Simulation summary

At the r²SCAN level, vacancy-mediated Zr diffusion in OsAl [#221] (initial configuration Zr on Os site plus V(Os), ground-state pair has Zr shifted to the Al site) (remark: not checked against measurements; the host rearranges differently round the pair and the lone vacancy) shows a solute-vacancy binding energy (positive if they attract) of 0.53 eV.

According to LDA, polar orthorhombic (Pca21) HfO2 with Sr on 3.12% of the cation sites and Nb on 6.25% of the cation sites (stress-free, one quasi-random Hf29Nb2SrO64 cell, uniform polarization reversal with the polar and spacer layers swapping roles) (remark: not checked against measurements; another path to the same state is lower) has a switching barrier of 121.2 meV per formula unit.

According to r2SCAN on HSE06 geometries, the Cr$_{\mathrm{Si}}$ defect in zinc-blende Si$_{0.5}$Ge$_{0.5}$ (an ordered alloy, charge -1, spin 3/2, about C3v symmetry, nucleus: Ge with 3 Si at 2.37 to 2.40 Å and 1 Cr at 2.46 Å, 2.46 Å from the atom with the most spin, mean of 3 alike) (remark: may be spin-contaminated; the isotropic part lacks core polarization) has an isotropic ⁷³Ge hyperfine coupling a of 23.9 MHz and an axial ⁷³Ge hyperfine coupling b (A∥ = a + 2b) of 2.12 MHz.

According to RPBE+D4, diffusion of the interstitial H along the coincidence interface of Pnma NiSi(010) with two sheets of graphene (matched at 4:21 surface cells, rotated by 12.6°, graphene strained by 2.4% and 1%) (remark: the same calculation in r2SCAN missed its lab check; an idealized interface) has a migration barrier (along [100]) of 0.71 eV, a migration barrier (along [00-1]) of 0.71 eV, a migration barrier in the easiest direction minus the bulk's of 0.34 eV and a migration barrier in the easiest direction minus the bulk's, plus the segregation energy of -1.03 eV.